* Pb-substituted 4H-SiC (P63mc, 6.25% of Si atoms replaced, dopant density 3.0×10²¹ cm⁻³), r2SCAN cell dimensions of the dopant-free crystal, periodic neutral dopants, h site 4-fold coordinated by C, local point group 3m, spin-orbit effects excluded: DFT-r2SCAN (remark: not checked against measurements; another form is close in energy, and other methods may prefer it) energy shift of the bottom of the conduction band on doping, with the cores of the host atoms lined up 0.180 eV, fraction of spectral weight preserved at the conduction band edge 91 %, atom-projected weight of Pb at the conduction band edge EC 4.8 %
* SiGe:Mn (F-43m, [Mn] = 1.5×10²¹ cm⁻³, 6.25% of the Ge sublattice), chemically ordered alloy, periodic neutral impurities, r2SCAN lattice of the undoped host, spin-orbit coupling neglected: TASK on r2SCAN geometries (remark: not checked against measurements; its carriers are neither clearly free nor bound) energy shift of the bottom of the conduction band on doping, with the cores of the host atoms lined up 0.053 eV, fraction of spectral weight preserved at the conduction band edge 72 %, atom-projected weight of Mn at the conduction band edge EC 19 %, Ec(minority spin) − Ec(majority spin) -0.344 eV